DFT results

Crystal	Case	Method	Remark	Thermodynamic charge-state transition energy (+1/0) measured from the valence band top of amorphous Y2O3 [eV]
oxygen vacancy near the a-Y2O3/a-SiO2 interface	within a-Y2O3, 3.7 Å beyond interface 1, first shell of 3 Y	HISS	one site in one model; the same calculation in HSE06 missed its lab check	4.53